Computed values

TaNbW4Mo2 [P-4m2, No. 115] was studied in OFR2, where its calculated energy gap equals 0.00 eV. Within r2SCAN+D3(BJ)-ATM, Hf5C4P [Immm, No. 71] is found to have a volume of 13.5 Å³/atom. Within GGA-PBEsol, HfAuB4 [P6/mmm] is found to have a DOS within ~0.2 eV of E_F of 0.324 states/eV per atom. Tl2TeO2F4 [I4/m, No. 87] was studied in HLE16, where its orientationally averaged effective hole mass (harmonic average) equals 1.651 m0. Re3Pt [Pm-3m, No. 221] was studied in WC, where its DOS within ~0.2 eV of E_F equals 0.870 states/eV per atom and its average v_F equals 4.756 10⁵ m/s. Ruddlesden-Popper Ba2ZrO4 was studied in OFR2, where its calculated energy gap equals 3.14 eV. Within rev-vdW-DF2, Sr2SOCl2 [C2, No. 5] is found to have a formation enthalpy of -2.29 eV/atom. Zn2Si2As3P [C2] was studied in LC-ωPBE, where its volume equals 20.1 Å³/atom.